Calculated properties

r²SCAN predicts that monoclinic VW3Mo6 intermetallic (P2_1/m) has a V 3d electron count per atom (filled states) of 3.8, a mean energy of the filled vanadium 3d states measured from the Fermi level of -1.91 eV, a W 5d electron count per atom (filled states) of 4.8, a mean energy of the filled tungsten 5d states measured from the Fermi level of -3.03 eV, a Mo 4d electron count per atom (filled states) of 5.2 and a mean energy of the filled molybdenum 4d states measured from the Fermi level of -2.87 eV.
r2SCAN shifted to the HSE06 gap predicts that Ag3PO4 (Pmn21) has a static index of refraction (electronic only) of 1.98, an electronic dielectric constant of 3.91, an index of refraction at 589 nm of 2.07, a birefringence in the long-wavelength limit of 0.053, a birefringence at 589 nm of 0.076 and an E_onset (direct absorption, α = 1/μm) of 2.53 eV. As measured, Ag3PO4 (cubic, H2_1 type) has a refractive index of 1.975 (at 589 nm).